Calculated properties

| crystal | system | functional | remark | calculated band gap (counting any defect levels) [eV] |
|---|---|---|---|---|
| orthorhombic antipolar ZrO2 (space group No. 61, Pbca) containing strontium on 3.12% of its cation sites and charge-balancing oxygen vacancies on 1.56% of its O sites | zero stress, one Zr31SrO63 special quasirandom structure (SQS) | r2SCAN | not checked against measurements | 4.27 |